Calculated properties

When Ac4Re6O19 [I23] is calculated with DFT (r2SCAN), the theoretical bandgap is 0.00 eV.